compound	space group	system	theory	result
ordered PbTe0.5S0.5	#166	-	phonons at Γ and the response to a field (r2SCAN)	effective polar optical phonon energy ħω_po 20 meV
BiGaO3	Pcca	-	phonons at Γ and the response to a field (r2SCAN)	effective polar optical phonon energy ħω_po 47 meV
Bi2OSe2	#129	temperature: 600, carriers: holes, doping: 19	phonons at Γ and the response to a field (r2SCAN+rVV10)	effective polar optical phonon energy ħω_po 21 meV
Bi4GeTe7	#164	-	phonons at Γ and the response to a field (r2SCAN+rVV10)	effective polar optical phonon energy ħω_po 15 meV
BaZnS2	Pnma	-	phonons at Γ and the response to a field (r2SCAN+rVV10)	effective polar optical phonon energy ħω_po 25 meV
orthorhombic BiTaO4	-	-	phonons at Γ and the response to a field (r2SCAN+rVV10)	effective polar optical phonon energy ħω_po 63 meV
Cu2BeSnTe4	#82	temperature: 600, carriers: holes, doping: 19	r2SCAN	effective polar optical phonon energy ħω_po 23 meV; longitudinal elastic constant cl (input to AMSET) 90 GPa